{"formula": "Hf2VCo3", "sg": "R-3m, no. 166", "xc": "r2SCAN", "avg. Bader charge (Hf) [e]": 1.39, "avg. Bader charge (V) [e]": 0.55, "avg. Bader charge (Co) [e]": -1.11}
{"formula": "Sr2SnS4", "sg": "Ama2, no. 40", "xc": "r2SCAN+rVV10", "avg. Bader charge (Sr) [e]": 1.56, "avg. Bader charge (Sn) [e]": 1.55, "avg. Bader charge (S) [e]": -1.17}
{"formula": "LiTaTe3O12", "sg": "P1, no. 1", "xc": "r2SCAN", "avg. Bader charge (Li) [e]": 0.90, "avg. Bader charge (Ta) [e]": 3.11, "avg. Bader charge (Te) [e]": 3.56, "avg. Bader charge (O) [e]": -1.22}
{"formula": "Tl3ScSb2Se6", "sg": "C2/m, no. 12", "xc": "r2SCAN+rVV10", "avg. Bader charge (Tl) [e]": 0.55, "avg. Bader charge (Sc) [e]": 1.78, "avg. Bader charge (Sb) [e]": 1.06, "avg. Bader charge (Se) [e]": -0.92}
{"formula": "Pd7P2Te", "sg": "I4/mmm, no. 139", "xc": "r2SCAN", "avg. Bader charge (Pd) [e]": -0.04, "avg. Bader charge (P) [e]": 0.04, "avg. Bader charge (Te) [e]": 0.18}
{"formula": "BiSF", "sg": "P63mc", "xc": "r2SCAN", "avg. Bader charge (Bi) [e]": 1.69, "avg. Bader charge (S) [e]": -0.88, "avg. Bader charge (F) [e]": -0.80}
{"formula": "FeAl5", "sg": "I4/mcm, no. 140", "xc": "r2SCAN", "avg. Bader charge (Fe) [e]": -4.23, "avg. Bader charge (Al) [e]": 0.85}
{"formula": "Sc5Si2Bi2", "sg": "Cmce, no. 64", "xc": "r2SCAN", "avg. Bader charge (Sc) [e]": 1.47, "avg. Bader charge (Si) [e]": -2.06, "avg. Bader charge (Bi) [e]": -1.63}
{"formula": "W3MoTe2Se2S4", "sg": "P3m1, no. 156", "xc": "r2SCAN+rVV10", "avg. Bader charge (W) [e]": 1.10, "avg. Bader charge (Mo) [e]": 1.35, "avg. Bader charge (Te) [e]": -0.29, "avg. Bader charge (Se) [e]": -0.59, "avg. Bader charge (S) [e]": -0.72}
{"formula": "CrTa6C3S6", "sg": "C2/m, no. 12", "xc": "r2SCAN", "avg. Bader charge (Cr) [e]": 1.32, "avg. Bader charge (Ta) [e]": 1.86, "avg. Bader charge (C) [e]": -2.04, "avg. Bader charge (S) [e]": -1.06}
{"formula": "YIrIn2", "sg": "Cmcm, no. 63", "xc": "r2SCAN", "avg. Bader charge (Y) [e]": 1.71, "avg. Bader charge (Ir) [e]": -1.78, "avg. Bader charge (In) [e]": 0.04}
{"formula": "Sc6Mg2CN", "sg": "Fm-3m, no. 225", "xc": "r2SCAN", "avg. Bader charge (Sc) [e]": 1.25, "avg. Bader charge (Mg) [e]": -1.43, "avg. Bader charge (C) [e]": -2.51, "avg. Bader charge (N) [e]": -2.11}
{"formula": "LiMgIrCl6", "sg": "P-31c, no. 163", "xc": "r2SCAN", "avg. Bader charge (Li) [e]": 0.93, "avg. Bader charge (Mg) [e]": 1.73, "avg. Bader charge (Ir) [e]": 1.06, "avg. Bader charge (Cl) [e]": -0.62}
{"formula": "BaAuGa", "sg": "P-6m2", "xc": "r2SCAN", "avg. Bader charge (Ba) [e]": 1.28, "avg. Bader charge (Au) [e]": -1.11, "avg. Bader charge (Ga) [e]": -0.17}
{"formula": "Li3Tl", "sg": "Fm-3m, no. 225", "xc": "r2SCAN", "avg. Bader charge (Li) [e]": 0.84, "avg. Bader charge (Tl) [e]": -2.53}
{"formula": "BaSc(BO3)2", "sg": "C2/c, no. 15", "xc": "r2SCAN", "avg. Bader charge (Ba) [e]": 1.66, "avg. Bader charge (Sc) [e]": 2.19, "avg. Bader charge (B) [e]": 2.42, "avg. Bader charge (O) [e]": -1.45}
{"formula": "InGa5Al", "sg": "P4/mmm", "xc": "r2SCAN", "avg. Bader charge (In) [e]": 0.23, "avg. Bader charge (Ga) [e]": -0.20, "avg. Bader charge (Al) [e]": 0.76}
{"formula": "Ni7PdPt3", "sg": "P1, no. 1", "xc": "r2SCAN", "avg. Bader charge (Ni) [e]": 0.26, "avg. Bader charge (Pd) [e]": -0.22, "avg. Bader charge (Pt) [e]": -0.53}
{"formula": "YTiAl4", "sg": "F-43m", "xc": "r2SCAN", "avg. Bader charge (Y) [e]": 1.39, "avg. Bader charge (Ti) [e]": 0.87, "avg. Bader charge (Al) [e]": -0.57}
{"formula": "CrO(PO4)", "sg": "Cc, no. 9", "xc": "r2SCAN+U", "avg. Bader charge (Cr) [e]": 2.21, "avg. Bader charge (P) [e]": 3.90, "avg. Bader charge (O) [e]": -1.22}
{"formula": "Tl2Cd3F8", "sg": "C2/m, no. 12", "xc": "r2SCAN", "avg. Bader charge (Tl) [e]": 0.90, "avg. Bader charge (Cd) [e]": 1.48, "avg. Bader charge (F) [e]": -0.78}
{"formula": "Y2AlSi2", "sg": "P4/mbm", "xc": "r2SCAN", "avg. Bader charge (Y) [e]": 1.51, "avg. Bader charge (Al) [e]": 0.60, "avg. Bader charge (Si) [e]": -1.81}
{"formula": "Sr3Pd4Al4", "sg": "Immm, no. 71", "xc": "r2SCAN", "avg. Bader charge (Sr) [e]": 1.32, "avg. Bader charge (Pd) [e]": -1.98, "avg. Bader charge (Al) [e]": 0.99}
{"formula": "B19 Ti2NiCu", "sg": "Pmm2, no. 25", "xc": "r2SCAN", "avg. Bader charge (Ti) [e]": 1.23, "avg. Bader charge (Ni) [e]": -1.31, "avg. Bader charge (Cu) [e]": -1.15}
{"formula": "Sr2MnO3S", "sg": "P4/nmm, no. 129", "xc": "r2SCAN", "avg. Bader charge (Sr) [e]": 1.56, "avg. Bader charge (Mn) [e]": 1.84, "avg. Bader charge (O) [e]": -1.27, "avg. Bader charge (S) [e]": -1.16}
{"formula": "Y2PSe", "sg": "I41/amd, no. 141", "xc": "r2SCAN", "avg. Bader charge (Y) [e]": 1.79, "avg. Bader charge (P) [e]": -2.03, "avg. Bader charge (Se) [e]": -1.54}
{"formula": "RaP2", "sg": "P21/c", "xc": "r2SCAN+rVV10", "avg. Bader charge (Ra) [e]": 1.41, "avg. Bader charge (P) [e]": -0.71}
{"formula": "Ca3ZnAl3Ge2", "sg": "P-62m", "xc": "r2SCAN", "avg. Bader charge (Ca) [e]": 1.33, "avg. Bader charge (Zn) [e]": -1.25, "avg. Bader charge (Al) [e]": 0.45, "avg. Bader charge (Ge) [e]": -2.04}
{"formula": "KNiPuS3", "sg": "Cmcm", "xc": "r2SCAN", "avg. Bader charge (K) [e]": 0.84, "avg. Bader charge (Ni) [e]": 0.53, "avg. Bader charge (Pu) [e]": 1.85, "avg. Bader charge (S) [e]": -1.07}
{"formula": "Na3ScSb2Te6", "sg": "C2/m", "xc": "r2SCAN+rVV10", "avg. Bader charge (Na) [e]": 0.85, "avg. Bader charge (Sc) [e]": 1.71, "avg. Bader charge (Sb) [e]": 0.74, "avg. Bader charge (Te) [e]": -0.95}
{"formula": "Cs2Pt(CN)4", "sg": "Imma, no. 74", "xc": "r2SCAN", "avg. Bader charge (Cs) [e]": 0.91, "avg. Bader charge (Pt) [e]": 0.63, "avg. Bader charge (C) [e]": 0.85, "avg. Bader charge (N) [e]": -1.46}
{"formula": "C4H4Al2Br6N2", "sg": "P21/c, no. 14", "xc": "r2SCAN+rVV10", "avg. Bader charge (Al) [e]": 2.39, "avg. Bader charge (C) [e]": 0.56, "avg. Bader charge (N) [e]": -1.48, "avg. Bader charge (H) [e]": 0.17, "avg. Bader charge (Br) [e]": -0.78}